In<sub>4</sub>Ag<sub>4</sub>Ca<sub>3</sub> (No. 71)
functional: r²SCAN
V<sub>zz</sub>(In): -5.59 ×10²¹ V/m²
electric field gradient asymmetry η at the indium nucleus: 0.82
In quadrupolar coupling constant C<sub>Q</sub> (absolute value): 104 MHz
highest In NQR frequency: 16.4 MHz

C<sub>10</sub>H<sub>19</sub>NO (No. 4)
functional: r2SCAN+rVV10
V<sub>zz</sub>(O): -14.4 ×10²¹ V/m²
electric field gradient asymmetry η at the oxygen nucleus: 0.38
O quadrupolar coupling constant C<sub>Q</sub> (absolute value): 8.91 MHz
highest O NQR frequency: 2.60 MHz
V<sub>zz</sub>(N): -6.89 ×10²¹ V/m²
electric field gradient asymmetry η at the nitrogen nucleus: 0.33